Computed values

- Ge-I, Ge diffusion via vacancies, path: the easiest: r2SCAN on a learned potential's paths migration barrier 0.16 eV